DFT results

Crystal	Symmetry	Functional	Crystal density [g cm⁻³]	Energy relative to the most stable decomposition products [meV atom⁻¹]
BiPb2AsF4	P3m1	rev-vdW-DF2	7.43	77